Computed values

Within hybrid DFT (HSE06), ordered Ga0.25Al0.75P (#215) is found to have a formation energy from the elements of -0.68 eV per atom.
Within DFT (r2SCAN), Co1 H6 Mg2 (#225) is found to have a width of the transparency window above the lowest plasmon of 0.00 eV, a width of the hyperbolic energy window of 0.00 eV, a CIELAB chroma of 33, a lightness in CIE L*a*b* colour space of 43, an a* of 33 and a b* of -1.
Within hybrid DFT (HSE06), Bi3 Mg2 O14 Sb3 (#1) is found to have a calculated smallest direct gap of 4.11 eV.
Cu10 Si3 (#215) was studied in DFT (r2SCAN), where its formation energy from the elements equals -0.01 eV per atom.